Simulation summary

The (11-20) surface of IrCo2NiGa4 in R-3m (6.2 Å film) was studied in DFT (r2SCAN), where its electron work function equals 4.8 eV.